{"compound": "bare (101) surface of anatase TiO2", "system": "surface Ti atom (bonded to 4 O, and to N of the adsorbate; 0.9 Å below the adsorbate-free surface's top heavy atom) beside the adsorbed product of the step Hf(NMe2)3* → Hf(NMe2)2* + NMe2* (earlier: Hf(NMe2)4 dissociates at its bond to NMe2), coverage 0.86 per nm²", "method": "r2SCAN ΔSCF on r2SCAN+rVV10 geometries", "remark": "its lab check passed, but had no case like this; the product may have lower forms; less sure for a transition metal in a compound", "initial-state part of BE(Ti 2p3/2) − BE(substrate Ti 2p3/2) [eV]": -0.86}